Simulation summary

PBE predicts that Ga2ScAu (No. 225) has a lowest q = 0 optical phonon frequency ν_opt (minus sign if imaginary) of 77.60 cm-1. PBE gives defect chalcopyrite mercury indium selenide (+1.5% biaxial strain in the (001) plane, other dimensions held) a directional harmonic mean hole mass ⟨1/mh*⟩⁻¹ of 0.236 m_0, a strain energy of 2.023 meV per atom and an avg. in-plane stress (+ = tension) of 0.711 GPa. PBE gives a 2D sheet of indium monosulfide (+0.75% uniaxial strain in its plane, at right angles to a shortest lattice vector) a computed energy band gap of 2.0 eV. revPBE gives MoFeB (P-62m) (on the lattice of NbFeB) (remark: doubtful) a magnetic moment per atom of 0.4 μB/atom. HSE06 gives cubic perovskite strontium zirconate a computed energy band gap of 4.7 eV. GFN1-xTB (tight binding) gives ordered Mo0.5W0.5Se2 (No. 164) (-1.2% uniaxial strain along [11-20]) a directional harmonic mean hole mass ⟨1/mh*⟩⁻¹ of 0.815 m_0, a strain energy of 1.326 meV per atom and an applied uniaxial stress (σ > 0 for tension) of -1.864 GPa. PW91 predicts that AuSbS2 (P3m1) (at 0.5 GPa) has a computed minimum vertical band gap of 0.426 eV. r2SCAN predicts that Sn6SeTe5 (P2/m) has a ⟨dNN⟩ (Sn site, 6-fold coordination) of 3.157 Å. LDA gives hcp silver (+0.75% biaxial strain in the (11-20) plane) a near-Fermi-level density of states (DOS, window half-width ≈ 0.2 eV) of 0.294 states/eV per atom and an average electron speed at the Fermi level of 13.01 10⁵ m/s. r2SCAN gives Al2GaB2As5 (No. 44) (-2% uniaxial strain along [100]) a lattice parameter a of 3.650 Å, a lattice parameter b of 3.736 Å, a cell length c of 27.41 Å, a density ρ of 4.620 g/cm3, an average distance from each atom to its closest neighbor of 2.274 Å and a shortest As–neighbor distance in the first coordination shell of 2.155 Å. optB88-vdW predicts that Na5Ag3O4 (No. 139) has a cell volume per atom of 16 Å³ per atom. HSEsol predicts that 3C-silicon carbide (No. 216) has a computed energy band gap of 2.2 eV. When it is measured, the band gap is 2.2 eV (β (cubic, diamond-type)). PBEsol gives VSiCSn (P3m1) a near-Fermi-level density of states (DOS, window half-width ≈ 0.2 eV) of 0.540 states/eV per atom, an average electron speed at the Fermi level of 2.461 10⁵ m/s, a spin polarization P close to the Fermi level of 48.44 % and a largest single-site spin moment (m_max) of 2.212 μ_B. PET-OMat-S (machine-learned potential) gives a 2D sheet of nickel oxide (+1% biaxial strain in its plane) a lowest q = 0 optical phonon frequency ν_opt (minus sign if imaginary) of 273.6 cm-1. PBEsol predicts that NiCoHfY (No. 26) (+2.4% uniaxial strain along [100]) has a near-Fermi-level density of states (DOS, window half-width ≈ 0.2 eV) of 0.706 states/eV per atom, a strain energy of 1.664 meV per atom and an applied uniaxial stress (σ > 0 for tension) of 1.475 GPa. LDA gives B2 ScRu (Pm-3m) (+3% biaxial strain in the (111) plane, other dimensions held) (remark: without LO-TO splitting) a highest phonon wavenumber at q = 0 (without LO–TO splitting) of 210 cm-1. revTPSS gives VTiO4 (No. 119) a magnetic moment per atom of 0.2 μB/atom. MACE-MPA-0 (machine-learned potential) predicts that ordered W0.5Mo0.5Ru3 (No. 187) (remark: without LO-TO splitting) has a highest phonon wavenumber at q = 0 (without LO–TO splitting) of 193 cm-1. PBE+U gives ZnCo11O16 (No. 115) an E_form of -1.4 eV atom⁻¹. CHGNet 0.3.0 (machine-learned potential) gives nickel cobalt sulfide (No. 227) (+1.5% biaxial strain in the (001) plane) a cell volume per atom of 15 Å³ per atom. PBEsol predicts that InPd (No. 221) (-1.5% uniaxial strain along [001]) (remark: without LO-TO splitting) has a highest phonon wavenumber at q = 0 (without LO–TO splitting) of 147 cm-1. PBE gives HfZrV2O8 (P422) a near-Fermi-level density of states (DOS, window half-width ≈ 0.4 eV) of 0.221 states/eV per atom, a spin polarization P close to the Fermi level of 98.36 % and a largest single-site spin moment (m_max) of 1.054 μ_B. LDA gives Co3GeSnS2 (No. 166) (no spin) a computed energy band gap of 0.0 eV. PBE gives CuAu-ordered GaAs0.5P0.5 a lowest q = 0 optical phonon frequency ν_opt (minus sign if imaginary) of 88.68 cm-1. PET-MAD-S 1.6 (machine-learned potential) gives Ti2ZrN3 (P2/m) a K0 of 242 GPa. HSE06+D3(BJ) gives a 2D sheet of ordered In0.5Ga0.5Se (-0.8% uniaxial strain in its plane, at right angles to a shortest lattice vector) (remark: doubtful: the step to a band edge, which was taken from another method's bands, may not hold here) a VBM depth below vacuum of 6.4 eV. PET-OMat-S (machine-learned potential) predicts that ordered Hf0.5Ti0.5N (No. 59) (+3% biaxial strain in the (001) plane, other dimensions held) has a strain energy of 34.60 meV per atom and an avg. in-plane stress (+ = tension) of 16.02 GPa. PBE gives Zn3Cd2Mg2O7 (No. 160) (+1.2% biaxial strain in the (0001) plane) a lattice strain Δd/d0 of the (0001) planes of -0.873 %. PBEsol+U gives Ni4MgSrO8 (No. 119) (spins ferromagnetic) a directional harmonic mean hole mass ⟨1/mh*⟩⁻¹ of 3.511 m_0 and a largest single-site spin moment (m_max) of 0.907 μ_B. PBE gives monoclinic Cr3Se4 (C2/m) (-1% uniaxial strain along [010]) a maximum first-shell bond length around selenium of 2.648 Å and an avg. transverse strain εT of 0.283 %. LDA predicts that ordered Ga0.2Al0.8Sb (No. 8) (+2.4% biaxial strain in the (100) plane) has a computed energy band gap of 0.4 eV. Experimentally, Ga0.2Al0.8Sb (alloy, F-43m) has a band gap of 1.49 eV (300 K, cast ingot, p-type 8.6e17 to 2.8e18 cm-3, optical). r²SCAN+D3(BJ) gives TiHf2S6 (No. 12) (+2% biaxial strain in the (001) plane) a lattice parameter a of 18.82 Å, a lattice parameter b of 3.627 Å, a cell length c of 5.750 Å, a density ρ of 5.053 g/cm3, an average distance from each atom to its closest neighbor of 2.489 Å and a shortest Hf–neighbor distance in the first coordination shell of 2.524 Å.